Computed values

r²SCAN gives BiNa$_{2}$O$_{6}$Ta (R3, No. 146) a static dielectric constant of 51. r²SCAN gives Ga$_{2}$O$_{4}$Sr (P2$_{1}$/m, No. 11) a static dielectric constant of 12. In the lab, Ga2O4Sr (phase not stated) shows a static permittivity of 9.2 (ceramic, at microwave frequency, sintered at 1275 C). PBEsol gives AgAlO2 (P63/mmc) a static dielectric constant of 11. r²SCAN predicts that Mg2Zn2S3Se (P3m1) (+1% uniaxial strain along [11-20]) has a static dielectric constant of 8. PBEsol predicts that CsPtO6I (P312) has a static dielectric constant of 8. r²SCAN predicts that Mg$_{6}$S$_{4}$SeTe (Cm, No. 8) has a static dielectric constant of 7. LDA gives CaMgO$_{2}$ (Pmmn, No. 59) a static dielectric constant of 21. r²SCAN predicts that O$_{9}$Si$_{4}$Sn (C2, No. 5) has a static dielectric constant of 14. PBEsol predicts that Ag$_{2}$AlBS$_{4}$ (I$\bar{4}$, No. 82) has a static dielectric constant of 9. PBEsol predicts that ordered Sn$_{0.75}$Si$_{0.25}$O$_{2}$ (Immm, No. 71) has a static dielectric constant of 15. r²SCAN predicts that CdO$_{4}$Rb$_{2}$Zr (I$\bar{4}$, No. 82) has a static dielectric constant of 10. PBEsol gives GeMg$_{2}$N$_{4}$Sn (Pmn2$_{1}$, No. 31) (-1.5% uniaxial strain along [100]) a static dielectric constant of 10.